First-principles data

[HSE06 ΔSCF on r2SCAN+rVV10 geometries] amorphous SiO2 surface with OH at an areal density of 4.1 nm⁻², N atom (in a molecule with no bond to the surface; bonded to 2 C; accepting an H bond from O) of intact adsorbed imidazole, θ = 0.69 nm⁻² (remark: its lab check passed, but had no case like this; one small patch, and a learned potential made the glass; the surface is metastable, as it has a lower form): N 1s core-electron binding energy (CEBE) from the adsorbate-free substrate's vacuum level on a scale anchored to one measured line = 404.65 eV
[PBEsol on rescaled r2SCAN geometries] Ru [P63/mmc], free-standing 0.95 nm thick (11-20) film, 7 atomic layers, 300 K, current along [1-100] (remark: not checked against measurements; functionals differ widely on its moments): ballistic Landauer conductance per width = 10.1 G₀/nm, conductance per unit cross-section in the ballistic limit = 0.827 ×10¹⁵ S/m², ballistic conductance per unit area normalised by its bulk value = 0.584, conductivity normalised by its bulk value at the same constant τ = 0.212, majority-spin ballistic conductance fraction G_maj/(G_maj + G_min) = 49 %
[r2SCAN+rVV10] borophosphosilicate glass (BPSG) with 3 B and 2 P atoms per 14 Si atoms (Si28B6P4O75 cell), one HF molecule, diffusion-path bottleneck for a single cell, surrounding ring of 6 Si, 1 B and 7 O, nearest atom of the undisturbed glass 1.99 Å from the centre, closest gas–glass pair H–O at 1.60 Å, evaluated at the transition state (remark: the glass is a bond-switching model; for the intact gas, which may also react with the glass): net Bader charge on the molecule = -0.05 e, molecular bond length d = 0.958 Å, max. glass-atom displacement = 0.56 Å, distortion energy of the glass matrix = 0.42 eV
[DFT-HSE06] C-type scandium sesquioxide, interstitial chlorine atom (remark: a lower state may be missing; the host's gap may be too narrow; this method missed its lab check): transition level (+3/+1) above Ev = 0.92 eV, transition level (+3/+1) below Ec = 4.79 eV, transition level (+1/−1) above Ev = 1.90 eV, transition level (+1/−1) below Ec = 3.82 eV